hybrid DFT (HSE06) gives Sb2 Se1 Y3 (space group No. 164) (remark: doubtful: it includes the strain energy of another functional's geometry) an E_f of -1.6 eV/atom.